DFT results

Compound & Space group & System & Method & N(E) within ~0.2 eV of EF [states/eV per atom] & Average band velocity magnitude at EF [10⁵ m/s] & Energy relative to the unstrained structure [meV/atom] & Uniaxial normal stress (compression negative) [GPa] \\
\hline
B19 TiPd & Pmma & +1% uniaxial strain along [001] & r2SCAN meta-GGA & 1.019 & 3.275 & 0.720 & 1.738 \\